crystal, symmetry, case, functional, remark, result
C, Fd-3m, "O on C's site, charge -1, 1 unpaired electron, no free-carrier scattering", PBEsol (partly with r²SCAN force constants) + T-matrix and Boltzmann transport, "the same calculation in r2SCAN missed its lab check on dopants that give free carriers; leaves out scattering by the defect's spin or reorientation; rough, as its spin state depends on the k-points", critical defect density n_c for a 10% loss of lattice thermal conductivity (LTC) at 300 K 1.7e+18 cm⁻³; critical defect density n_c for a 50% loss of lattice thermal conductivity (LTC) at 300 K 2.5e+19 cm⁻³
bixbyite In2O3, -, "H interstitial, charge +1, no free-carrier scattering", PBEsol (partly with r²SCAN force constants) + T-matrix and Boltzmann transport, the same calculation in r2SCAN missed its lab check on dopants that give free carriers; the defect's scattering is probably a little low, critical defect density n_c for a 10% loss of lattice thermal conductivity (LTC) at 300 K 2.2e+20 cm⁻³
GaInZnO4, "R3m, No. 160", "B incorporated on the Ga sublattice, ordered model, neutral, averaged over directions", HSE06 (partly with r²SCAN force constants) + T-matrix and Boltzmann transport, "the same calculation in r2SCAN missed its lab check; the real, disordered material conducts heat much less well", critical defect density n_c for a 10% loss of lattice thermal conductivity (LTC) at 300 K 4.9e+19 cm⁻³; critical defect density n_c for a 50% loss of lattice thermal conductivity (LTC) at 300 K 9.4e+20 cm⁻³
GaAs, -, "Na interstitial, charge +1, no free-carrier scattering", r²SCAN + T-matrix and Boltzmann transport, this method missed its lab check on dopants that give free carriers; the defect's scattering is probably a little low, critical defect density n_c for a 10% loss of lattice thermal conductivity (LTC) at 300 K 2.6e+19 cm⁻³; critical defect density n_c for a 50% loss of lattice thermal conductivity (LTC) at 300 K 5.1e+20 cm⁻³
GaP, -, "H incorporated on the P sublattice, charge +2, H relaxed off the site, no free-carrier scattering", r²SCAN + T-matrix and Boltzmann transport, "this method missed its lab check on dopants that give free carriers; the defect's scattering is probably a little low; rough, as an atom is too loosely held to be harmonic", critical defect density n_c for a 10% loss of lattice thermal conductivity (LTC) at 300 K 5.2e+17 cm⁻³; critical defect density n_c for a 50% loss of lattice thermal conductivity (LTC) at 300 K 1.1e+19 cm⁻³
AlSb, F-43m, "Si on Al's site, charge +1, no free-carrier scattering", PBEsol (partly with r²SCAN force constants) + T-matrix and Boltzmann transport, the same calculation in r2SCAN missed its lab check on dopants that give free carriers; the defect's scattering is probably a little low, critical defect density n_c for a 10% loss of lattice thermal conductivity (LTC) at 300 K 5.8e+19 cm⁻³
4H-SiC, "P63mc, No. 186", "Fe incorporated on the C sublattice, 4H polytype, quasi-cubic (k) C site, charge +2, 2 unpaired electrons, Fe relaxed off the site, no free-carrier scattering, averaged over directions", r²SCAN + T-matrix and Boltzmann transport, this method missed its lab check on dopants that give free carriers; the defect's scattering is probably a little low; leaves out scattering by the defect's spin or reorientation; may not be converged in the phonon mesh, critical defect density n_c for a 10% loss of lattice thermal conductivity (LTC) at 300 K 1.8e+18 cm⁻³; critical defect density n_c for a 50% loss of lattice thermal conductivity (LTC) at 300 K 3.9e+19 cm⁻³
Si, -, "substitutional Tl impurity, charge -1, no free-carrier scattering", PBEsol (partly with r²SCAN force constants) + T-matrix and Boltzmann transport, the same calculation in r2SCAN missed its lab check on dopants that give free carriers, critical defect density n_c for a 10% loss of lattice thermal conductivity (LTC) at 300 K 1.3e+18 cm⁻³; critical defect density n_c for a 50% loss of lattice thermal conductivity (LTC) at 300 K 5e+19 cm⁻³
diamond-cubic Ge, Fd-3m, "W on Ge's site, neutral, 2 unpaired electrons", HSE06 (partly with r²SCAN force constants) + T-matrix and Boltzmann transport, "the same calculation in r2SCAN missed its lab check; leaves out scattering by the defect's spin or reorientation; from a small supercell, whose images affect the defect strongly", critical defect density n_c for a 10% loss of lattice thermal conductivity (LTC) at 300 K 7.3e+18 cm⁻³; critical defect density n_c for a 50% loss of lattice thermal conductivity (LTC) at 300 K 1.6e+20 cm⁻³
wurtzite AlN, P63mc, "P on N's site, charge +1, 1 unpaired electron, no free-carrier scattering, averaged over directions", HSE06 (partly with r²SCAN force constants) + T-matrix and Boltzmann transport, the same calculation in r2SCAN missed its lab check on dopants that give free carriers; the defect's scattering is probably a little low; leaves out scattering by the defect's spin or reorientation, critical defect density n_c for a 10% loss of lattice thermal conductivity (LTC) at 300 K 2.7e+18 cm⁻³; critical defect density n_c for a 50% loss of lattice thermal conductivity (LTC) at 300 K 4.5e+19 cm⁻³
InP, -, "Mo incorporated on the In sublattice, charge +1, 2 unpaired electrons, no free-carrier scattering", HSE06 (partly with r²SCAN force constants) + T-matrix and Boltzmann transport, the same calculation in r2SCAN missed its lab check on dopants that give free carriers; the defect's scattering is probably a little low; leaves out scattering by the defect's spin or reorientation, critical defect density n_c for a 10% loss of lattice thermal conductivity (LTC) at 300 K 1e+19 cm⁻³; critical defect density n_c for a 50% loss of lattice thermal conductivity (LTC) at 300 K 1.4e+20 cm⁻³
zinc-blende GeSi, "F-43m, No. 216", "Al incorporated on the Ge sublattice, ordered model, charge -1, no free-carrier scattering", HSE06 (partly with r²SCAN force constants) + T-matrix and Boltzmann transport, "the same calculation in r2SCAN missed its lab check on dopants that give free carriers; the real, disordered material conducts heat much less well", critical defect density n_c for a 10% loss of lattice thermal conductivity (LTC) at 300 K 2e+19 cm⁻³; critical defect density n_c for a 50% loss of lattice thermal conductivity (LTC) at 300 K 2.5e+20 cm⁻³
monoclinic HfO2, "P21/c, No. 14", "W incorporated on the Hf sublattice, charge +2, no free-carrier scattering, averaged over directions", r²SCAN + T-matrix and Boltzmann transport, this method missed its lab check on dopants that give free carriers; the defect's scattering is probably a little low; the change in the bonds probably reaches beyond the atoms calculated; the host's anharmonic force constants fit less well than usual, critical defect density n_c for a 10% loss of lattice thermal conductivity (LTC) at 300 K 1.4e+20 cm⁻³
MgO, -, "V_Mg, charge -2, no free-carrier scattering", PBEsol (partly with r²SCAN force constants) + T-matrix and Boltzmann transport, the same calculation in r2SCAN missed its lab check on dopants that give free carriers; the defect's scattering is probably a little low; the change in the bonds probably reaches beyond the atoms calculated; a lower structure may have been missed; this charge state may not be the stable one, critical defect density n_c for a 10% loss of lattice thermal conductivity (LTC) at 300 K 3.3e+19 cm⁻³; critical defect density n_c for a 50% loss of lattice thermal conductivity (LTC) at 300 K 5.1e+20 cm⁻³
BN, F-43m, "Mo on B's site, charge +1, 2 unpaired electrons, no free-carrier scattering", HSE06 (partly with r²SCAN force constants) + T-matrix and Boltzmann transport, "the same calculation in r2SCAN missed its lab check on dopants that give free carriers; the defect's scattering is probably a little low; leaves out scattering by the defect's spin or reorientation; from a small supercell, whose images affect the defect strongly", critical defect density n_c for a 10% loss of lattice thermal conductivity (LTC) at 300 K 3.2e+18 cm⁻³; critical defect density n_c for a 50% loss of lattice thermal conductivity (LTC) at 300 K 5.2e+19 cm⁻³
sapphire (Al2O3), -, "Ni incorporated on the Al sublattice, charge -1, 2 unpaired electrons, no free-carrier scattering, averaged over directions", PBEsol (partly with r²SCAN force constants) + T-matrix and Boltzmann transport, the same calculation in r2SCAN missed its lab check on dopants that give free carriers; the defect's scattering is probably a little low; leaves out scattering by the defect's spin or reorientation, critical defect density n_c for a 10% loss of lattice thermal conductivity (LTC) at 300 K 6.1e+19 cm⁻³
AlAs, -, "In incorporated on the Al sublattice, neutral", r²SCAN + T-matrix and Boltzmann transport, this method missed its lab check, critical defect density n_c for a 10% loss of lattice thermal conductivity (LTC) at 300 K 2.8e+18 cm⁻³; critical defect density n_c for a 50% loss of lattice thermal conductivity (LTC) at 300 K 5.2e+19 cm⁻³
β-Ga2O3, C2/m, "As on O's site, threefold (two tetrahedral Ga neighbors) O site, charge +1, no free-carrier scattering, averaged over directions", HSE06 (partly with r²SCAN force constants) + T-matrix and Boltzmann transport, the same calculation in r2SCAN missed its lab check on dopants that give free carriers; the defect's scattering is probably a little low, critical defect density n_c for a 10% loss of lattice thermal conductivity (LTC) at 300 K 3.1e+19 cm⁻³; critical defect density n_c for a 50% loss of lattice thermal conductivity (LTC) at 300 K 5.9e+20 cm⁻³
β-Si3N4, "P63/m, No. 176", "Pt incorporated on the Si sublattice, charge -4, Pt relaxed off the site, no free-carrier scattering, averaged over directions", r²SCAN + T-matrix and Boltzmann transport, this method missed its lab check on dopants that give free carriers; the defect's scattering is probably a little low; this method makes the pure crystal's conductivity far too high; a defect's relative effect may be much too large, critical defect density n_c for a 10% loss of lattice thermal conductivity (LTC) at 300 K 1.2e+18 cm⁻³; critical defect density n_c for a 50% loss of lattice thermal conductivity (LTC) at 300 K 1.7e+19 cm⁻³